Relaxed structures from a DFT study of Cl on S's site next to interstitial H in WS2 (P63/mmc); 2H polytype, at the measured lattice

They can include metastable forms, forms that only their symmetry keeps from distorting, and reference structures, such as a clean host or a free molecule. Many lattices were held, and may come from another functional. Learned potentials proposed many of the starting structures, and made any amorphous part.

A supercell with the defect (1 Cl, 1 H, 47 S and 24 W atoms, charge -1, net moment 1 μB), relaxed in r2SCAN:
73
Lattice="-9.459 5.4612 0 -9.459 -5.4612 0 3.153 0 12.323" pbc="T T T"
S -7.852 -4.571 1.462
S -12.584 -1.841 1.493
S -9.433 -1.838 1.49
S -6.278 -1.825 1.487
S -3.126 -1.838 1.499
S -14.144 0.891 1.484
S -11.009 0.893 1.499
S -7.86 0.891 1.5
S -4.703 0.89 1.497
S -1.552 0.889 1.492
S -9.445 3.613 1.486
S -6.269 3.608 1.485
W -9.422 -3.666 3.046
W -6.267 -3.661 3.027
W -7.85 4.521 3.025
W -14.159 -0.93 3.053
W -11.009 -0.93 3.057
W -7.857 -0.931 3.058
W -4.702 -0.928 3.062
W -1.549 -0.929 3.059
W -12.581 1.802 3.063
W -9.434 1.801 3.064
W -6.278 1.797 3.062
W -3.126 1.801 3.058
S -7.816 -4.594 4.556
S -12.587 -1.838 4.624
S -9.433 -1.842 4.612
S -6.283 -1.85 4.618
S -3.125 -1.836 4.629
S -14.165 0.893 4.617
S -11.009 0.889 4.631
S -7.858 0.889 4.629
S -4.701 0.892 4.63
S -1.547 0.894 4.614
S -9.424 3.631 4.619
S -6.283 3.625 4.615
Cl -9.072 -3.857 6.989
S -6.287 -3.606 7.683
S -14.21 -0.892 7.72
S -7.996 -0.917 7.748
S -4.774 -0.869 7.712
S -1.622 -0.8 7.746
S -9.511 1.848 7.716
S -6.351 1.832 7.707
S -12.638 1.861 7.709
S -3.174 1.862 7.75
S -7.898 4.524 7.685
S -11.076 -0.905 7.751
H -10.263 -3.17 8.523
W -7.941 -4.51 9.16
W -12.67 -1.78 9.331
W -6.365 -1.794 9.255
W -3.197 -1.781 9.279
W -14.225 0.947 9.267
W -11.09 0.948 9.291
W -7.933 0.938 9.282
W -4.784 0.949 9.288
W -9.507 3.69 9.258
W -6.35 3.664 9.267
W -9.565 -1.751 9.396
W -1.682 0.975 9.393
S -9.472 -3.628 10.849
S -6.39 -3.625 10.788
S -4.791 -0.891 10.83
S -12.668 1.865 10.842
S -9.501 1.873 10.834
S -6.365 1.857 10.842
S -7.932 4.627 10.788
S -14.268 -0.858 10.85
S -7.905 -0.865 10.868
S -1.623 -0.904 10.869
S -11.122 -0.833 10.91
S -3.258 1.864 10.908

A supercell with the defect (1 Cl, 1 H, 47 S and 24 W atoms, charge -1, net moment 1 μB), relaxed in HSE06:
73
Lattice="-9.459 5.4612 0 -9.459 -5.4612 0 3.153 0 12.323" pbc="T T T"
S -7.845 -4.578 1.473
S -12.576 -1.849 1.501
S -9.425 -1.846 1.5
S -6.271 -1.833 1.495
S -3.119 -1.845 1.507
S -14.137 0.883 1.492
S -11.001 0.884 1.507
S -7.852 0.883 1.508
S -4.695 0.883 1.505
S -1.544 0.882 1.502
S -9.437 3.606 1.494
S -6.261 3.601 1.492
W -9.416 -3.673 3.044
W -6.26 -3.668 3.024
W -14.152 -0.938 3.049
W -7.842 4.514 3.022
W -11.001 -0.938 3.054
W -7.849 -0.938 3.054
W -4.694 -0.936 3.058
W -1.542 -0.936 3.055
W -12.574 1.794 3.058
W -9.426 1.793 3.059
W -6.271 1.79 3.057
W -3.118 1.793 3.055
S -7.81 -4.601 4.545
S -9.425 -1.85 4.599
S -6.274 -1.857 4.601
S -12.58 -1.846 4.608
S -3.117 -1.844 4.612
S -14.158 0.886 4.6
S -11.001 0.881 4.614
S -7.85 0.881 4.612
S -4.694 0.885 4.613
S -1.539 0.886 4.6
S -9.416 3.623 4.601
S -6.276 3.618 4.598
Cl -9.051 -3.866 7.002
S -6.288 -3.598 7.699
S -14.22 -0.882 7.738
S -4.78 -0.86 7.729
S -6.359 1.84 7.727
S -12.645 1.869 7.728
S -9.518 1.854 7.733
S -7.902 4.526 7.701
S -11.089 -0.894 7.769
S -8.004 -0.907 7.764
S -1.631 -0.792 7.762
S -3.187 1.873 7.767
H -10.28 -3.157 8.505
W -7.941 -4.507 9.159
W -12.684 -1.769 9.336
W -6.37 -1.787 9.258
W -3.204 -1.773 9.285
W -7.941 0.946 9.287
W -14.232 0.955 9.274
W -11.097 0.957 9.297
W -4.793 0.956 9.294
W -9.512 3.696 9.261
W -6.356 3.671 9.274
W -9.575 -1.744 9.397
W -1.691 0.985 9.394
S -9.477 -3.623 10.833
S -6.399 -3.617 10.779
S -4.799 -0.884 10.823
S -14.278 -0.849 10.847
S -12.674 1.874 10.837
S -9.509 1.882 10.827
S -6.373 1.862 10.836
S -7.939 4.635 10.779
S -7.912 -0.861 10.857
S -1.628 -0.896 10.859
S -11.133 -0.826 10.901
S -3.267 1.874 10.9

A supercell with the defect (1 Cl, 1 H, 47 S and 24 W atoms, charge -1, net moment 1 μB), relaxed in PBEsol:
73
Lattice="-9.459 5.4612 0 -9.459 -5.4612 0 3.153 0 12.323" pbc="T T T"
S -7.848 -4.574 1.452
S -12.579 -1.846 1.481
S -9.428 -1.844 1.48
S -6.273 -1.83 1.474
S -3.121 -1.842 1.486
S -14.14 0.886 1.472
S -11.004 0.887 1.486
S -7.855 0.887 1.487
S -4.697 0.887 1.484
S -1.547 0.885 1.482
S -9.44 3.609 1.474
S -6.264 3.605 1.472
W -9.417 -3.67 3.038
W -6.263 -3.665 3.017
W -14.155 -0.934 3.042
W -11.003 -0.935 3.047
W -7.851 -0.935 3.047
W -1.544 -0.933 3.049
W -6.273 1.793 3.05
W -3.12 1.795 3.049
W -7.846 4.518 3.015
W -4.697 -0.933 3.05
W -12.576 1.798 3.051
W -9.429 1.797 3.052
S -7.814 -4.596 4.555
S -6.277 -1.854 4.607
S -12.582 -1.843 4.614
S -9.426 -1.847 4.605
S -3.12 -1.841 4.618
S -14.161 0.889 4.606
S -11.004 0.885 4.619
S -7.852 0.885 4.617
S -4.697 0.888 4.619
S -1.54 0.89 4.608
S -9.418 3.626 4.609
S -6.279 3.621 4.604
Cl -9.055 -3.867 6.989
S -6.291 -3.6 7.692
S -14.213 -0.889 7.738
S -4.78 -0.864 7.726
S -6.357 1.837 7.722
S -12.644 1.865 7.723
S -9.517 1.853 7.73
S -7.904 4.526 7.694
S -11.083 -0.897 7.764
S -8.002 -0.909 7.757
S -1.629 -0.797 7.754
S -3.183 1.868 7.763
H -10.262 -3.166 8.48
W -7.95 -4.504 9.166
W -12.669 -1.778 9.346
W -6.374 -1.788 9.267
W -3.203 -1.776 9.292
W -7.938 0.943 9.295
W -14.231 0.952 9.281
W -11.096 0.953 9.306
W -4.79 0.953 9.302
W -9.516 3.696 9.271
W -6.356 3.669 9.282
W -9.568 -1.749 9.401
W -1.682 0.978 9.395
S -6.401 -3.622 10.799
S -4.798 -0.888 10.844
S -9.507 1.88 10.848
S -7.939 4.637 10.8
S -9.475 -3.626 10.853
S -14.272 -0.854 10.865
S -7.913 -0.863 10.879
S -1.629 -0.896 10.88
S -11.121 -0.83 10.923
S -12.674 1.87 10.858
S -6.37 1.861 10.857
S -3.258 1.862 10.92

A supercell with the defect (1 Cl, 1 H, 47 S and 24 W atoms, charge -1, net moment 1 μB), relaxed in RPBE:
73
Lattice="-9.459 5.4612 0 -9.459 -5.4612 0 3.153 0 12.323" pbc="T T T"
S -7.849 -4.573 1.446
S -12.582 -1.844 1.477
S -9.43 -1.841 1.474
S -6.275 -1.827 1.47
S -3.124 -1.841 1.483
S -14.14 0.888 1.469
S -11.006 0.89 1.482
S -7.857 0.889 1.484
S -4.7 0.887 1.481
S -1.55 0.886 1.476
S -9.443 3.61 1.469
S -6.265 3.605 1.469
W -9.42 -3.669 3.046
W -6.263 -3.663 3.027
W -7.847 4.518 3.025
W -14.157 -0.933 3.055
W -11.006 -0.933 3.058
W -7.854 -0.934 3.058
W -4.699 -0.932 3.064
W -1.546 -0.933 3.06
W -12.578 1.8 3.065
W -9.432 1.798 3.065
W -6.275 1.794 3.063
W -3.124 1.797 3.059
S -7.813 -4.597 4.574
S -6.28 -1.853 4.636
S -12.584 -1.841 4.643
S -9.43 -1.844 4.629
S -3.122 -1.839 4.648
S -14.163 0.89 4.635
S -11.006 0.886 4.649
S -7.855 0.886 4.647
S -4.699 0.89 4.649
S -1.544 0.891 4.631
S -9.421 3.628 4.637
S -6.281 3.622 4.633
Cl -9.076 -3.854 6.977
S -6.292 -3.602 7.666
S -14.21 -0.89 7.705
S -11.075 -0.901 7.734
S -7.997 -0.911 7.729
S -4.778 -0.867 7.695
S -1.626 -0.801 7.726
S -6.353 1.836 7.69
S -12.642 1.862 7.691
S -9.515 1.852 7.699
S -3.175 1.863 7.733
S -7.903 4.528 7.668
H -10.263 -3.167 8.495
W -7.951 -4.503 9.161
W -12.666 -1.78 9.332
W -6.371 -1.789 9.256
W -3.2 -1.779 9.278
W -14.229 0.95 9.267
W -7.935 0.942 9.281
W -11.093 0.951 9.291
W -4.786 0.952 9.288
W -9.513 3.694 9.26
W -6.353 3.668 9.267
W -9.562 -1.75 9.394
W -1.678 0.974 9.389
S -6.396 -3.622 10.805
S -4.794 -0.888 10.846
S -7.935 4.632 10.806
S -9.476 -3.625 10.868
S -14.269 -0.857 10.866
S -7.908 -0.86 10.885
S -1.628 -0.902 10.886
S -11.12 -0.831 10.926
S -12.672 1.867 10.859
S -9.504 1.877 10.851
S -6.367 1.861 10.858
S -3.256 1.862 10.924
